Calculated properties

Formula  Space group  System  experimental value  Theory  Remark  E_vac − E_CBM [eV]
B₆C₃SeS₂  -  isolated sheet  -  PBE  doubtful  3.5
elemental silicon (0 0 1) surface  No. 12  slab thickness 14.1 Å, H-passivated  -  HSE06@PBE  -  3.7
WTe2  -  sheet  -  HSE06  -  3.3
Na₂Bi₂S₃Te (0 1 0) surface  No. 8  10.4 Å thick  -  RPBE  -  3.6
coloradoite (mercury(II) telluride)  -  (1 1 0) surface plane, 11.5 Å thick  HgTe (F-43m): electron affinity = 5.5 eV  PBEsol  -  4.5
ScGaN₂ (0 1 0) surface  No. 59  6.7 Å thick  -  PBE  -  2.6
2H-gallium monophosphide (101̄0) surface  -  13.4 Å thick  GaP (F-43m): electron affinity = 3.61 eV  HSE06@PBE  -  3.6
germanium oxide  -  (0001)-oriented film, roughly 10 Å in thickness, outermost O sites occupied by S  -  PBEsol  -  4.4
GeCSi₆ (0 1 0) surface  No. 8  3.7 Å thick  -  PBEsol  -  4.4
InGaSe₂  No. 160  isolated sheet, thickness of 2 layers  -  LDA  doubtful  4.7
disilicon dinitride oxide  -  (110)-oriented film, film thickness ~9 Å  -  LDA  -  3.3
germanium (1 0 1) surface  No. 139  slab thickness 10.3 Å, H-passivated  -  AM05  -  3.5
zirconium titanate (0 1 0) surface  No. 13  11.0 Å thick  -  PBEsol  -  3.0
CsGaS2-mC16  C2/c  (001) surface, 11.0 Å film  -  r²SCAN  -  2.3
tin(IV) oxide (0001) surface  No. 152  10.4 Å thick  SnO2 (P42/mnm): electron affinity = 4.8 eV  HSE06@PBE  -  5.3
PbO  Pmn21  sheet, 1 layer  -  vdW-DF2  -  2.4